DFT results

Sc2Cl2IBr3 (P1); DFT (LDA); E_mix (ref. ScClI₂ and ScClBr₂, both C2/m) 3.437 meV per atom